DFT results

crystal	space group	system	theory	remark	result
amorphous In-Ga-Zn oxide (In:Ga:Zn = 3:1:2)	-	O atom (neighbours Ga at 1.85 Å (which has 4 O), Zn at 2.00 Å (3 O), In at 2.05 Å (5 O), Zn at 2.42 Å (6 O); 2.78 Å from the defect) at an O vacancy (charge 0; the missing O was bonded to 1 In and 2 Zn; nearest metals Zn at 1.7 Å, Zn at 1.8 Å, In at 1.8 Å, In at 3.2 Å and Ga at 3.5 Å)	HSE06 on r2SCAN geometries	such values missed their lab check; a learned potential made the glass	¹⁷O quadrupolar coupling constant C_Q 4.53 MHz; electric-field-gradient (EFG) asymmetry η 0.66
tetragonal SrTiO<sub>3</sub>	I4/mcm, No. 140	Tc-for-Ti substitution (TcTi), charge -1, spin 1, about C2h symmetry, nucleus: O with 2 Ti at 1.91 to 2.00 Å and 2 Sr at 2.65 to 2.71 Å, 4.42 Å from the atom with the most spin, mean of 4 alike	HSE06 hybrid DFT	some of the distortion may be the host's own	¹⁷O principal hyperfine coupling constant (smallest in magnitude) -0.21 MHz; intermediate-magnitude principal value of the ¹⁷O hyperfine tensor -0.23 MHz; largest-magnitude principal value of the ¹⁷O hyperfine tensor -1.27 MHz; core correction A<sub>1c</sub> to the ¹⁷O Fermi-contact hyperfine coupling 0.32 MHz
amorphous Ga-Zn oxide (Ga:Zn = 1:2)	-	Zn atom (bonded to 4 O; 3.13 Å from the defect) at an O vacancy holding one H (charge -1; as H on metal; the missing O was bonded to 1 Ga and 3 Zn; nearest metals Ga at 1.8 Å, Zn at 2.1 Å, Zn at 2.2 Å, Zn at 2.8 Å and Zn at 3.2 Å)	r2SCAN meta-GGA	such values missed their lab check; a learned potential made the glass; metals trap two of the electrons, and in HSE06 such forms are almost never as stable as charge +1; the sign means little, as η is near 1	⁶⁷Zn quadrupolar coupling constant C_Q -18.3 MHz; electric-field-gradient (EFG) asymmetry η 0.97
monoclinic (P21/c) Hf<sub>0.5</sub>Zr<sub>0.5</sub>O<sub>2</sub> with Se on 6.25% of the anion sites	-	fully relaxed Hf<sub>16</sub>Zr<sub>16</sub>O<sub>60</sub>Se<sub>4</sub> supercell, one special quasi-random structure	r2SCAN+rVV10	not checked against measurements	tr(ε<sub>∞</sub>)/3 5.42